Computed values

- rhombohedral lanthanum rhodium fluoride LaRhF6 [R-3]: r²SCAN incompressibility 18 GPa
- tetragonal Fe-Co compound Fe3Co [P4/nmm]: r²SCAN E_f -0.1 eV atom⁻¹
- CsPbPuI6 [P312]: r²SCAN+rVV10 μ_0M_s 0.13 T
- CaMg3Cu2 [P6/mmm]: r²SCAN hyperbolic spectral bandwidth Δ(ħω) 0.00 eV, mean ε2 over 800–2500 nm (interband only, no Drude term) 38